Calculated properties

According to HSE06 hybrid DFT, a Mn atom occupying a B lattice site in cubic BN (charge +2, spin 1, about Td symmetry, nucleus: B with 4 N at 1.56 to 1.57 Å, 3.63 Å from the atom with the most spin, mean of 6 alike) (remark: in a test radical the isotropic part was over 25% off the all-electron value) has a smallest-magnitude principal value of the ¹¹B hyperfine tensor of -0.34 MHz, a principal ¹¹B hyperfine coupling constant with the second-largest absolute value of -0.38 MHz, a boron-11 HFC principal value (largest in magnitude) of 1.52 MHz and a core contribution to A_iso(¹¹B) of -0.01 MHz.
At the HSE06 hybrid DFT level, Al on Si's site next to B on Si's site in 4H-SiC (P63mc) (4H polytype, charge -1, spin 1/2, on the hexagonal site of Si and the quasi-cubic site of Si, about Cs symmetry, nucleus: B with 3 C at 1.60 to 1.66 Å, part of the defect, 2.5 Å from the atom with the most spin) (remark: in a test radical the isotropic part was over 25% off the all-electron value) shows a smallest-magnitude principal value of the ¹¹B hyperfine tensor of 0.14 MHz, a principal ¹¹B hyperfine coupling constant with the second-largest absolute value of -2.10 MHz, a boron-11 HFC principal value (largest in magnitude) of -2.17 MHz and a core contribution to A_iso(¹¹B) of 1.44 MHz.